{"formula": "a-SiO2 with an OH site density of 4.1 sites/nm²", "case": "reaction iPrOH → OiPr* + H* (by O-H scission, opening one of the surface's Si-O bonds; iPrOH = isopropanol), A = 1.45 nm², P = 10 Pa", "xc": "transition-state theory on HSE06-D3(BJ)//r2SCAN+rVV10", "remark": "r2SCAN+rVV10 missed its lab check on sticking probabilities; a higher saddle may lie on the way; a lower path may exist; one patch of a glass that a learned potential made; the product can fall back, so it assumes a further step that takes 1 s; the slab has a lower form; with estimated vibrations", "log10 of the site-normalised net rate (s⁻¹) at 150 °C, parallel reactions not considered": -4.6, "log10 of the site-normalised net rate (s⁻¹) at 250 °C, parallel reactions not considered": -5.3, "log10 of the site-normalised net rate (s⁻¹) at 350 °C, parallel reactions not considered": -6.6, "log10 of the site-normalised net rate (s⁻¹) at 450 °C, parallel reactions not considered": -7.5}
{"formula": "bare TiN(100) slab", "case": "reaction acetone → C3H5O* + H* (by C-H scission, on the surface's metal atoms), A = 1.16 nm², P = 10 Pa", "xc": "transition-state theory on r2SCAN+rVV10", "remark": "this method missed its lab check on sticking probabilities; assumes that the H is carried off", "log10 of the site-normalised net rate (s⁻¹) at 150 °C, parallel reactions not considered": 1.9, "log10 of the site-normalised net rate (s⁻¹) at 250 °C, parallel reactions not considered": 2.2, "log10 of the site-normalised net rate (s⁻¹) at 350 °C, parallel reactions not considered": 1.8, "log10 of the site-normalised net rate (s⁻¹) at 450 °C, parallel reactions not considered": 1.5}
{"formula": "amorphous Si3N4, surface groups: 4.3 NH2/nm² + 4.3 NH/nm²", "case": "reaction C3H7Cl2Si* + H* → C3H8 + Cl2Si* at a full inhibitor layer of trichloro(propyl)silane (bound by Si(nPr)Cl3 + H* → SiC3H7Cl2* + HCl; 2.6 per nm²), simulation cell cross-section 1.16 nm²", "xc": "transition-state theory on optB88-vdW//r2SCAN+rVV10", "remark": "r2SCAN+rVV10 missed its lab check on layers' densities and losses; its edge-sharing tetrahedra may be unusually reactive; one patch of a glass that a learned potential made; the loss may only thin the layer; the slab has a lower form; with estimated vibrations", "log10 of the site-normalised net rate (s⁻¹) at 150 °C, parallel reactions not considered": -25.2, "log10 of the site-normalised net rate (s⁻¹) at 250 °C, parallel reactions not considered": -17.8, "log10 of the site-normalised net rate (s⁻¹) at 350 °C, parallel reactions not considered": -12.8, "log10 of the site-normalised net rate (s⁻¹) at 450 °C, parallel reactions not considered": -9.2}
{"formula": "bare W(110)", "case": "reaction AlCl3 → AlCl2* + Cl* at a full inhibitor layer of (dimethylamino)trimethylsilane (bound by SiMe3(NMe2) → SiC5H14N* + ½ H2; 2.0 per nm²), 1.48 nm² cell, gas at 10 Pa", "xc": "transition-state theory on rev-vdW-DF2//r2SCAN+rVV10", "remark": "not checked against measurements; from a constrained structure, not a true saddle; other bonds change too; the inhibitors move aside, over an unknown barrier; the top may be a constrained point on the way into the layer; with estimated vibrations", "log10 of the site-normalised net rate (s⁻¹) at 150 °C, parallel reactions not considered": 4.2, "log10 of the site-normalised net rate (s⁻¹) at 250 °C, parallel reactions not considered": 4.2, "log10 of the site-normalised net rate (s⁻¹) at 350 °C, parallel reactions not considered": 3.6}
{"formula": "a-TiO2 with an OH site density of 4.1 sites/nm²", "case": "reaction [C2H3O2]* + MoO2Cl2 → Cl* + [C2H3O2]MoO2Cl* at a full inhibitor layer of acetic acid (bound by AcOH + OH* → C2H3O2* + H2O; 4.1 per nm²), less one molecule per cell,, A = 1.46 nm², P = 10 Pa", "xc": "transition-state theory on ωB97M-V//r2SCAN+rVV10", "remark": "not checked against measurements; from a constrained structure, not a true saddle; one patch of a glass that a learned potential made; the product can fall back, so it assumes a further step that takes 1 s; with estimated vibrations", "log10 of the site-normalised net rate (s⁻¹) at 250 °C, parallel reactions not considered": -8.7, "log10 of the site-normalised net rate (s⁻¹) at 400 °C, parallel reactions not considered": -9.9, "log10 of the site-normalised net rate (s⁻¹) at 550 °C, parallel reactions not considered": -10.6}
{"formula": "clean (0001) surface of ruthenium", "case": "reaction [C2H3O2]* + Ru(tmm)(CO)3 → [C2H3O2]Ru(tmm)(CO)2* + CO (Ru(tmm)(CO)3 = tricarbonyl(trimethylenemethane)ruthenium) at a full inhibitor layer of acetic acid (bound by AcOH → C2H3O2* + ½ H2; 7.6 per nm²), A = 1.57 nm², P = 10 Pa", "xc": "transition-state theory on rev-vdW-DF2//r2SCAN+rVV10", "remark": "not checked against measurements; an unconfirmed saddle; with estimated vibrations", "log10 of the site-normalised net rate (s⁻¹) at 150 °C, parallel reactions not considered": -25.5, "log10 of the site-normalised net rate (s⁻¹) at 250 °C, parallel reactions not considered": -20.9, "log10 of the site-normalised net rate (s⁻¹) at 350 °C, parallel reactions not considered": -17.7}
{"formula": "Si(100)-(2×1), with one Cl on each dimer atom", "case": "reaction HfCl4 → HfCl4 (which only trades Cl with the surface, and is left with no bond to it), 1.18 nm² cell, gas at 10 Pa", "xc": "transition-state theory on HSE06-D3(BJ)//r2SCAN+rVV10", "remark": "r2SCAN+rVV10 missed its lab check on sticking probabilities; a product has no bond to the surface, and might desorb; the product can fall back, so it assumes a further step that takes 1 s", "log10 of the site-normalised net rate (s⁻¹) at 150 °C, parallel reactions not considered": -8.2, "log10 of the site-normalised net rate (s⁻¹) at 250 °C, parallel reactions not considered": -9.0, "log10 of the site-normalised net rate (s⁻¹) at 350 °C, parallel reactions not considered": -9.5, "log10 of the site-normalised net rate (s⁻¹) at 450 °C, parallel reactions not considered": -9.8}
{"formula": "a-Al2O3 with an OH site density of 7.2 sites/nm²", "case": "reaction [C4H10O3P]* + Mo(cht)(CO)3 → [C4H10O3P]Mo(cht)(CO)2* + CO (Mo(cht)(CO)3 = tricarbonyl(cycloheptatriene)molybdenum) at a full inhibitor layer of butylphosphonic acid (bound by BuPO3H2 + OH* → PC4H10O3* + H2O; 5.4 per nm²), A = 1.11 nm², P = 10 Pa", "xc": "transition-state theory on rev-vdW-DF2//r2SCAN+rVV10", "remark": "not checked against measurements; a higher saddle may lie on the way; from a constrained structure, not a true saddle; one patch of a glass that a learned potential made; the reference layer relaxed to a lower form; the slab has a lower form; with estimated vibrations", "log10 of the site-normalised net rate (s⁻¹) at 150 °C, parallel reactions not considered": -30.6, "log10 of the site-normalised net rate (s⁻¹) at 250 °C, parallel reactions not considered": -25.2, "log10 of the site-normalised net rate (s⁻¹) at 350 °C, parallel reactions not considered": -21.5}
{"formula": "amorphous HfO2 with 6.7 OH per nm²", "case": "reaction [C2H3O2]* + HfCp2Cl2 → Cl* + [C2H3O2]Hf(C5H5)2Cl* (HfCp2Cl2 = dichlorobis(cyclopentadienyl)hafnium) at a full inhibitor layer of acetic acid (bound by AcOH + OH* → C2H3O2* + H2O; 6.7 per nm²), less one molecule per cell,, 1.19 nm² cell, gas at 10 Pa", "xc": "transition-state theory on optB88-vdW//r2SCAN+rVV10", "remark": "not checked against measurements; an unconfirmed saddle; one patch of a glass that a learned potential made; the product can fall back, so it assumes a further step that takes 1 s; with estimated vibrations", "log10 of the site-normalised net rate (s⁻¹) at 150 °C, parallel reactions not considered": -14.5, "log10 of the site-normalised net rate (s⁻¹) at 250 °C, parallel reactions not considered": -14.4, "log10 of the site-normalised net rate (s⁻¹) at 350 °C, parallel reactions not considered": -14.2}
{"formula": "monoclinic ZrO2(-111), hydroxylated (4.5 bridging OH per nm²)", "case": "reaction O-H* + Ru(EtCp)(NC4H4) → O-Ru(EtCp)* + pyrrole (Ru(EtCp)(NC4H4) = (ethylcyclopentadienyl)(pyrrolyl)ruthenium), A = 1.33 nm², P = 10 Pa", "xc": "transition-state theory on optB88-vdW//r2SCAN+rVV10", "remark": "r2SCAN+rVV10 missed its lab check on sticking probabilities; a higher saddle may lie on the way; a lower path may exist", "log10 of the site-normalised net rate (s⁻¹) at 150 °C, parallel reactions not considered": -2.5, "log10 of the site-normalised net rate (s⁻¹) at 250 °C, parallel reactions not considered": 0.6, "log10 of the site-normalised net rate (s⁻¹) at 350 °C, parallel reactions not considered": 1.1, "log10 of the site-normalised net rate (s⁻¹) at 450 °C, parallel reactions not considered": 0.9}
{"formula": "model ruthenium native oxide, disordered RuO2 on Ru(0001), OH density 3.8 per nm²", "case": "reaction O-H* + SiMe3(NMe2) → O-SiMe3* + HNMe2 (SiMe3(NMe2) = (dimethylamino)trimethylsilane), A = 1.57 nm², P = 10 Pa", "xc": "transition-state theory on optB88-vdW//r2SCAN+rVV10", "remark": "r2SCAN+rVV10 missed its lab check on sticking probabilities; a structure isn't fully relaxed; includes a change of the surface's moments; includes a rearrangement of the surface; its electronic state is in doubt; one patch of a glass that a learned potential made; other bonds change too; with estimated vibrations", "log10 of the site-normalised net rate (s⁻¹) at 150 °C, parallel reactions not considered": 3.9, "log10 of the site-normalised net rate (s⁻¹) at 250 °C, parallel reactions not considered": 3.6, "log10 of the site-normalised net rate (s⁻¹) at 350 °C, parallel reactions not considered": 3.0, "log10 of the site-normalised net rate (s⁻¹) at 450 °C, parallel reactions not considered": 2.6}
{"formula": "bare Mo(110)", "case": "reaction MoO2Cl2 → MoO2Cl* + Cl* at a full inhibitor layer of C6H6 (bound by C6H6 → C6H5* + ½ H2; 2.6 per nm²), 1.54 nm² cell, gas at 10 Pa", "xc": "transition-state theory on optB88-vdW//r2SCAN+rVV10", "remark": "not checked against measurements; from a constrained structure, not a true saddle; the inhibitors move aside, over an unknown barrier; the rate leaves out the wait in a deeper state, so may be far too fast; the top may be a constrained point on the way into the layer; with estimated vibrations", "log10 of the site-normalised net rate (s⁻¹) at 250 °C, parallel reactions not considered": 4.2, "log10 of the site-normalised net rate (s⁻¹) at 400 °C, parallel reactions not considered": 4.1, "log10 of the site-normalised net rate (s⁻¹) at 550 °C, parallel reactions not considered": 2.5}
{"formula": "clean (111) surface of copper", "case": "reaction MoO2Cl2 → MoO2Cl* + Cl* at a full inhibitor layer of acetic acid (bound by AcOH → C2H3O2* + ½ H2; 6.7 per nm²), less one molecule per cell,, A = 1.48 nm², P = 10 Pa", "xc": "transition-state theory on r2SCAN+rVV10", "remark": "not checked against measurements; from a constrained structure, not a true saddle; the inhibitors move aside, over an unknown barrier; the product can fall back, so it assumes a further step that takes 1 s; the top may be a constrained point on the way into the layer; with estimated vibrations", "log10 of the site-normalised net rate (s⁻¹) at 250 °C, parallel reactions not considered": 2.9, "log10 of the site-normalised net rate (s⁻¹) at 400 °C, parallel reactions not considered": -0.6, "log10 of the site-normalised net rate (s⁻¹) at 550 °C, parallel reactions not considered": -2.8}